Calculated properties

Q: What does DD-r2SCAN give for interstitial C (Cᵢ) in monoclinic gallium(III) oxide (net spin 1 μB at charge -1 and 0 μB at charge -2)?
A: The ΔQ (-1/-2) is 2.08 amu^½ Å and the largest shift in atomic position between the relaxed -1 and -2 charge states is 0.14 Å.

Task: estimate the ωB97M-V/C-PCM//B3LYP-D4 result for hydrolytic Si-O cleavage of SiF₃-OB(OH)₂ (a cluster representing borosilicate glass) by liquid water (3 further explicit waters, in pure water, associative path) (remark: this method missed its lab check).
Answer: maximum Gibbs energy rise from the reactants or any minimum to a later transition state at 25 °C 34.5 kJ mol⁻¹ and log10 of the Eyring rate constant per bond (s⁻¹) in pure water at 25 °C 6.7

Q: What does TASK on r2SCAN+rVV10 geometries give for the short-circuited Ru(0001)/Pca2_1-Hf₀.₅Zr₀.₅O₂(111)/Ru(0001) heterostructure (6 cation planes thick, ordered alloy, hcp Ru strained to fit the film, abrupt single-domain model, polarization counted from cubic fluorite, with 1/2 H added for each outermost cation at its top interface, polarized toward the top interface) (remark: the same calculation in HSE06 missed its lab check)?
A: The n-type SBH (polarization away from the interface) is 2.20 eV, the conduction-band offset from the electrode Fermi level (P toward the interface) is 2.31 eV, the depth of the valence-band maximum below the electrode Fermi level (P away from the interface) is 3.13 eV and the hole SBH at the interface on the head side of the polarization vector is 3.02 eV.

Q: What does RPBE give for off-center F on the Al site in tetragonal niobium trialuminide (space group I4/mmm, no. 139) (the 2b Al site, D022 structure) (remark: not checked against measurements)?
A: The formation energy relative to the most stable F site in the extreme Al-rich limit, where a native defect has zero formation energy is 3.25 eV, the formation energy relative to the most stable F site in the extreme Nb-rich limit, where a native defect has zero formation energy is 0.00 eV and the defect formation energy relative to the lowest-energy F site, with chemical potentials halfway between their extremes is 1.34 eV.

Q: What does PBE0-D3(BJ)//ωB97X-D3(BJ) give for gaseous IrF3(NH2)⁺ (triplet, cation of: amidotrifluoroiridium) (remark: a ground state's spin is unsure)?
A: The relative electronic energy of the singlet (triplet = 0) is 0.16 eV.

Task: estimate the PBEsol result for Cu on W's site next to a vacancy of W in W (space group Im-3m) (in the lowest form on its migration path) (remark: this method missed its lab check).
Answer: P_min, lowest principal value of the elastic dipole tensor P_ij (P > 0 for expansion) -18.2 eV, middle principal value of the elastic dipole tensor P_ij (positive = expands the crystal) -16.7 eV and largest eigenvalue of the defect force-dipole tensor (positive when the defect expands the lattice) -16.7 eV

Q: What does ωB97M-V//ωB97X-D3(BJ) give for the gas-phase dissociation SiH2(OtBu)⁻ → SiH(OtBu) + H⁻ (remark: not checked against measurements)?
A: The dissociation energy at 0 K is 2.74 eV.

Task: estimate the rev-vdW-DF2 result for a 4-layer stack of H-MoTe2 in AbA CaC AbA BcB stacking (sites lettered from the bottom, anions in capitals) (remark: not checked against measurements).
Answer: interlayer spacing between layers 1 and 2 from the bottom (nearest atomic planes) 3.445 Å, interlayer spacing between layers 2 and 3 from the bottom (nearest atomic planes) 3.445 Å and interlayer spacing between layers 3 and 4 from the bottom (nearest atomic planes) 3.441 Å

Task: estimate the r2SCAN-D4//ωB97X-D3(BJ) result for the gas-phase dissociative ionization e⁻ + InBr3(NCMe) → InBr3 + MeCN⁺ + 2 e⁻ (NCMe: acetonitrile) (remark: not checked against measurements).
Answer: 0 K thermochemical limit for the reaction 12.54 eV

Q: What does HSE06 give for interstitial K in β-Si3N4 (space group P63/m) (remark: the carriers may be the host's own; a lower state may be missing; a further charge may be stable; this method missed its lab check)?
A: The only thermodynamically stable charge state is 1 e.

Q: What does ωB97X-D3(BJ) give for the prereaction complex for the ligand exchange MoO₂F₂(g) + Zn(C₂H₅)₂(g) → MoO₂(C₂H₅)F(g) + Zn(C₂H₅)F(g) (singlet)?
A: The separation of the zinc and fluorine atoms between which the reaction forms a bond is 2.85 Å and the Mayer bond order for the zinc–fluorine bond established in the course of the reaction is 0.02.

Q: What does HSE06 ΔSCF on r2SCAN+rVV10 geometries give for a C atom (bonded to 2 O and C, and to N of the surface) of intact adsorbed acetic acid on bare AlN(10-10) surface (coverage 1.08 per nm²) (remark: its lab check passed, but had no case like this; at best metastable, as a reacted form is lower)?
A: The C 1s BE (vs. E_vac of the adsorbate-free surface, one-point calibration to experiment) is 292.72 eV.